Calculated properties

[HSE06] Si, substitutional erbium atom, charge -1, Er relaxed off the site (remark: from a small supercell, whose images affect the defect strongly): Er–Si distance for the 3 nearest Si atoms among the neighbors of Er and of its initial site = 2.76 angstrom, distance r(Er–Si) to the 4th nearest Si (counting atoms neighbouring Er or its site before relaxation) = 2.86 angstrom